{"formula": "Ba3GeSe5", "sg": "I4/mcm, no. 140", "xc": "r2SCAN", "density ρ [g/cm3]": 5.22, "energy of cohesion [eV atom⁻¹]": 4.25}
{"formula": "YSc2Ge", "sg": "Cmcm, no. 63", "xc": "r2SCAN", "density ρ [g/cm3]": 4.41, "ΔE vs. competing phases [meV atom⁻¹]": 44, "energy of cohesion [eV atom⁻¹]": 4.61, "density of states at the Fermi energy [per eV per atom]": 0.90}